DFT results

* C$_4$Nb$_2$Sc$_3$ [R$\bar{3}$m, no. 166], He at an interstitial site (He$_\text{i}$): r2SCAN meta-GGA E$_{bind}$ (single He interstitial) -1.82 eV, relaxation volume Ω$_{rel}$ of an interstitial helium atom 5.1 Å³, net spin moment change of the simulation cell after inserting one helium atom 0.00 μB
* Hf3N4 [Fd-3m], interstitial He: r2SCAN meta-GGA E$_{bind}$ (single He interstitial) -1.40 eV, relaxation volume Ω$_{rel}$ of an interstitial helium atom 2.3 Å³, net spin moment change of the simulation cell after inserting one helium atom 0.00 μB
* BaN$_6$Zr$_4$ [P2/c, no. 13], He at an interstitial site (He$_\text{i}$): revTPSS (remark: in a cell of 22 atoms) E$_{bind}$ (single He interstitial) -0.15 eV, relaxation volume Ω$_{rel}$ of an interstitial helium atom 0.9 Å³
* CIrY$_3$ [Pnma, no. 62], He at an interstitial site (He$_\text{i}$): r2SCAN meta-GGA (remark: in a cell of 20 atoms) E$_{bind}$ (single He interstitial) -1.45 eV, relaxation volume Ω$_{rel}$ of an interstitial helium atom 4.2 Å³